Calculated properties

crystal  symmetry  functional  lightness (L*)  CIELAB a*  b* value  CIELAB chroma C*
Ag2GaSnTe4  Fmm2, no. 42  r2SCAN+rVV10  59  -1  -5  5
Ag4GeMg5  P4/mmm, no. 123  r²SCAN  92  -3  1  3
S4Sc4Y  C2/m, no. 12  r²SCAN  83  0.00  12  12
Sr2IrIn3  P63/mmc  r²SCAN  78  -2  2  2
NbNi2S3  P21/m, no. 11  r2SCAN+rVV10  68  -1  0.00  1
Ba2SrZn9  R-3m, no. 166  r²SCAN  80  1  -2  2
BaPtSiSr  R3m, no. 160  r2SCAN+rVV10  76  5  9  10
ordered Nb7W0.5Mo0.5  Cmmm, no. 65  r²SCAN  80  1  0.00  1